crystal & case & method & result \\
\hline
solid Zr(C7H14NO)4 (C7H14NO has SMILES CC(C)N=C([O-])C(C)C) & molecular solid, P1̄, 4 f.u. per primitive cell & rev-vdW-DF2 & d_avg(Zr–O) 2.221 Å; d_avg(Zr–N) 2.305 Å; smallest intermolecular O–H separation 2.30 Å; shortest intermolecular H···H distance 2.11 Å; smallest intermolecular C–H separation 2.76 Å \\
solid Zr(C16H34N2O2)(OiPr)2 (C16H34N2O2 has SMILES CN(CCN(C)CC([O-])C(C)(C)C)CC([O-])C(C)(C)C) & molecular solid in P1̄, primitive cell of 2 formula units, assumed to pack like the corresponding titanium compound & rev-vdW-DF2 & d_avg(Zr–O) 2.022 Å; d_avg(Zr–N) 2.461 Å; shortest intermolecular H···H distance 2.16 Å; smallest intermolecular C–H separation 2.82 Å; smallest intermolecular O–H separation 2.73 Å \\
solid Zr(C6H10NO)2(NEt2)2 (C6H10NO has SMILES CN=C(C)C=C(C)[O-]) & molecular solid, C2/c, 2 f.u. per primitive cell & rev-vdW-DF2 & d_avg(Zr–O) 2.086 Å; d_avg(Zr–N) 2.238 Å; smallest intermolecular C–H separation 2.77 Å; shortest intermolecular H···H distance 2.23 Å; shortest intermolecular C···C distance 3.41 Å \\